Experiment gives Co on ZrO2 a work of adhesion of 0.95 J/m² (liquid metal).
Q: What does r2SCAN+rVV10 give for the Co (0001)–ZrO<sub>2</sub> (100) (polar orthorhombic hafnia structure) interface (remark: this method failed a lab check: a work of adhesion's change between two substrates)?
A: The work of separation is 1.45 J/m², the work of adhesion (at most twice the metal's surface energy) is 1.45 J/m² and the contact angle is 115 degrees.

Q: What does r2SCAN+rVV10 give for Ru<sub>7</sub>B<sub>3</sub> (11-20)/BAs (110) (remark: this method failed a lab check: work of separation)?
A: The work of separation is 3.05 J/m².

Task: estimate the r2SCAN+rVV10 result for Cr (100)/LiO (10-10) (remark: this method failed a lab check: work of separation).
Answer: work of separation 4.21 J/m²

Q: What does r2SCAN+rVV10 give for the Li (110)–NiGe (011) (MnP type) interface (remark: this method failed its lab check)?
A: The work of separation is 2.36 J/m², the work of adhesion (at most twice the metal's surface energy) is 1.10 J/m² and the contact angle is 0 degrees.